Simulation summary

BiAuBr6 (P-1) by r²SCAN+rVV10 => avg. Bader charge (Bi) 1.54 e, avg. Bader charge (Au) 0.54 e, avg. Bader charge (Br) -0.35 e